Simulation summary

MgCd2ZnSe4 (space group I-4) by DFT-r2SCAN → ρ 4.94 g cm⁻³, energy relative to the most stable decomposition products 7 meV per atom, cohesive energy 2.89 eV per atom
Cu2GeTe2Se (space group Cmc2_1, orthorhombic) by r2SCAN+rVV10 → ρ 6.00 g cm⁻³, energy relative to the most stable decomposition products 48 meV per atom, cohesive energy 3.46 eV per atom
Pd3AuSn2 (space group P-3m1, trigonal) by DFT-r2SCAN → ρ 12.04 g cm⁻³, energy relative to the most stable decomposition products 46 meV per atom, cohesive energy 4.09 eV per atom, electronic density of states at the Fermi level N(EF) 0.38 per eV per atom
U2RhGa3 (space group Cm, monoclinic) by DFT-r2SCAN → ρ 11.05 g cm⁻³, energy relative to the most stable decomposition products 57 meV per atom, cohesive energy 4.63 eV per atom, electronic density of states at the Fermi level N(EF) 0.90 per eV per atom
UCu4Si2 (space group Cmmm, orthorhombic) by DFT-r2SCAN → ρ 8.91 g cm⁻³, energy relative to the most stable decomposition products 35 meV per atom, cohesive energy 4.61 eV per atom, electronic density of states at the Fermi level N(EF) 0.44 per eV per atom
Ba4Mn3O10 (space group Cmce, orthorhombic) by DFT-r2SCAN → ρ 6.11 g cm⁻³, energy relative to the most stable decomposition products -10 meV per atom, cohesive energy 5.39 eV per atom
Cd2TeSe (space group I-42d) by r2SCAN+rVV10 → ρ 5.71 g cm⁻³, energy relative to the most stable decomposition products 7 meV per atom, cohesive energy 2.57 eV per atom
Sr2ZnMoO6 (space group P2_1/c, monoclinic) by DFT-r2SCAN → ρ 5.78 g cm⁻³, energy relative to the most stable decomposition products 2 meV per atom, cohesive energy 5.37 eV per atom
Cu6ZnAl3 (space group P21/m) by DFT-r2SCAN → ρ 7.01 g cm⁻³, energy relative to the most stable decomposition products 14 meV per atom, cohesive energy 3.76 eV per atom, electronic density of states at the Fermi level N(EF) 0.25 per eV per atom
Mg7Ga (space group P-3m1, trigonal), spin-restricted by DFT-r2SCAN → ρ 2.33 g cm⁻³, cohesive energy 1.89 eV per atom, electronic density of states at the Fermi level N(EF) 0.359 per eV per atom
Sc15MnC8 (space group P3m1) by DFT-r2SCAN → ρ 3.24 g cm⁻³, energy relative to the most stable decomposition products 50 meV per atom, cohesive energy 5.71 eV per atom, electronic density of states at the Fermi level N(EF) 0.31 per eV per atom
Hf2AuAl3 (space group P6_3/mmc, hexagonal), spin-restricted by DFT-r2SCAN → ρ 10.24 g cm⁻³, cohesive energy 5.08 eV per atom, electronic density of states at the Fermi level N(EF) 0.701 per eV per atom
Ti3CuO (space group Cmcm) by DFT-r2SCAN → ρ 5.71 g cm⁻³, energy relative to the most stable decomposition products 27 meV per atom, cohesive energy 5.41 eV per atom, electronic density of states at the Fermi level N(EF) 0.74 per eV per atom
Zr2Ti2C3 (space group R-3m, rhombohedral) by DFT-r2SCAN → ρ 5.58 g cm⁻³, energy relative to the most stable decomposition products 96 meV per atom, cohesive energy 7.07 eV per atom, electronic density of states at the Fermi level N(EF) 0.60 per eV per atom
Sc3CoGe2 (space group Pnma) by DFT-r2SCAN → ρ 5.12 g cm⁻³, energy relative to the most stable decomposition products 44 meV per atom, cohesive energy 4.84 eV per atom, electronic density of states at the Fermi level N(EF) 0.43 per eV per atom
Tl2Cu2SnTe4 (space group Fmm2, orthorhombic) by DFT-r2SCAN → ρ 7.36 g cm⁻³, energy relative to the most stable decomposition products 24 meV per atom, cohesive energy 2.92 eV per atom
La3Pd4Zn4 (space group Immm, orthorhombic) by DFT-r2SCAN → ρ 8.14 g cm⁻³, energy relative to the most stable decomposition products -10 meV per atom, cohesive energy 3.82 eV per atom, electronic density of states at the Fermi level N(EF) 0.49 per eV per atom
Nb4ZnGaC2 (space group P-6m2) by DFT-r2SCAN → ρ 7.59 g cm⁻³, energy relative to the most stable decomposition products 45 meV per atom, cohesive energy 6.18 eV per atom, electronic density of states at the Fermi level N(EF) 0.37 per eV per atom
Ca3Ga2O6 (space group I4/mmm, tetragonal) by DFT-r2SCAN → ρ 4.39 g cm⁻³, energy relative to the most stable decomposition products 68 meV per atom, cohesive energy 5.31 eV per atom
La2Bi4O9 (space group C2) by DFT-r2SCAN → ρ 8.25 g cm⁻³, energy relative to the most stable decomposition products 58 meV per atom, cohesive energy 4.92 eV per atom
CaLaMgNbO6 (space group Pc), no spin by DFT-r2SCAN → ρ 5.29 g cm⁻³, cohesive energy 6.44 eV per atom
CaFe2I8 (space group C2/m, monoclinic) by DFT-r2SCAN → ρ 3.98 g cm⁻³, energy relative to the most stable decomposition products 6 meV per atom, cohesive energy 2.70 eV per atom
Pd5PbSe2 (space group I4/mmm, tetragonal) by r2SCAN+rVV10 → ρ 10.11 g cm⁻³, energy relative to the most stable decomposition products 41 meV per atom, cohesive energy 4.16 eV per atom, electronic density of states at the Fermi level N(EF) 0.39 per eV per atom
rhombohedral Sb2Te3 (space group R-3m), no spin by DFT-r2SCAN → ρ 6.08 g cm⁻³, cohesive energy 2.51 eV per atom [expt.: Sb2Te3 (R-3m): density = 6.57 g/cm³, cohesive energy = 2.53 eV per atom (heats of formation)]